Computed values

orthorhombic IrRh intermetallic in Pmmn, (010) slab, 11.4 Å thick film | PBEsol | surface energy: 3.10 J/m²
trigonal Au<sub>2</sub>Cu<sub>2</sub>Sn<sub>3</sub>Bi intermetallic in P3m1, neutral Cu-on-Au antisite (next to 3 Bi, 2 Cu and 3 Sn), simulation box of 32 atoms | PBEsol | DOS near E<sub>F</sub> (about ±0.4 eV): 0.412 states/eV per atom
orthorhombic Al<sub>3</sub>PAs<sub>2</sub> in Cmc2<sub>1</sub> | TPSS (remark: doubtful: it includes the strain energy of another functional's geometry) | formation enthalpy: -0.54 eV atom⁻¹
rhombohedral calcium copper sulfide (CaCu<sub>3</sub>S<sub>3</sub>) in R-3, Ca-site Sc, 1/8 substitution | OFR2 | DOS near E<sub>F</sub> (about ±0.4 eV): 0.637 states/eV per atom